DFT results

| Compound | Space group | Functional | Average volume per atom [Å^3/atom] |
|---|---|---|---|
| In2ZrTe3 | C2/m | vdW-DF3-opt2 | 31.3 |